## monoclinic CaLa2MoO6 [P21/c]
r²SCAN+U shifted to the HSE06 gap results
refractive index at 589 nm in a direction 7° from the a axis: 2.23
nb(589 nm): 2.28
refractive index n for 589 nm light polarised almost normal to the a–b plane: 2.32

## Dy4Te3S4 [C2/m]
r²SCAN+rVV10 results
Dy 5d electron count per atom (filled states): 1.9
Te 5s electron count per atom (filled states): 1.8
occupied Te 5s band centre relative to the VBM: -10.25 eV
Te 5p electron count per atom (filled states): 4.4
occupied Te 5p band centre relative to the VBM: -1.82 eV
S 3p electron count per atom (filled states): 4.7

## Zr(NH3)F4 [P-1]
r²SCAN+rVV10 results
C45: -0.2 GPa
C46: 6.2 GPa
C56: -1.2 GPa

## tetragonal Sr2Pd4AlGe3 [P-4m2]
r2SCAN results
volume: 19.7 Å^3/atom

## C9H11NO3S [P-1]
r²SCAN+rVV10 results
enthalpy of formation: -0.12 eV/atom

## monoclinic Ba2BiIr3O12 [C2/m]
r2SCAN results
D(EF) with spin-orbit interaction: 0.38 per eV per atom

## orthorhombic FrClF4 [Immm]
r²SCAN with spin–orbit coupling results
VB spin splitting: 0.00 meV
valence-band spin-splitting strength αv: 0.00 eV Å
conduction-band spin splitting: 0.00 meV
k-linear conduction-band spin-splitting coefficient: 0.00 eV Å

## ScTiP2 [R-3m]
r2SCAN results
enthalpy of formation: -1.45 eV/atom

## tetragonal K2MgSnO4 [I-4]
r2SCAN results
energy above the hull (EAH): 48 meV per atom
cohesive energy: 4.29 eV/atom
crystal density: 3.52 g/cc
formation energy per atom including spin-orbit coupling: -2.029 eV/atom

## IrAgB [Fdd2]
r2SCAN results
bare intraband plasma frequency ħω_p: 3.11 eV
minimum unscreened ħω_p over polarizations: 2.44 eV
energy of the lowest plasmon mode: 17.75 eV
solar energy absorption of an opaque layer: 49 %
fraction of daylight transmitted by a 10-nm-thick film: 24 %
hyperbolic bandwidth: 0.00 eV

## monoclinic Ag3NpI2Cl6 [C2/m]
r²SCAN+rVV10 results
absolute local spin moment on Np including SOC: 2.70 μ_B
total spin mag. moment incl. SO coupling: 2.30 μB per formula unit

## Ti3Si [P63/mmc]
r2SCAN results
imaginary part of the interband dielectric function at 0.5 eV: 81
imaginary part of the interband dielectric function at 0.75 eV: 59
imaginary part of the interband dielectric function at 1 eV: 39
imaginary part of the interband dielectric function at 1.25 eV: 34
imaginary part of the interband dielectric function at 1.5 eV: 25
imaginary part of the interband dielectric function at 2 eV: 26